Ga<sub>2</sub>Al<sub>2</sub>P<sub>3</sub>Sb (P3m1, trigonal) was studied in HSE06 hybrid DFT (remark: doubtful: it includes the strain energy of another functional's geometry), where its E<sub>f</sub> equals -0.5 eV atom⁻¹. Nb<sub>2</sub>VC<sub>3</sub> (P4/mmm, tetragonal) was studied in DFT (PBEsol), where its E<sub>f</sub> equals -0.5 eV atom⁻¹.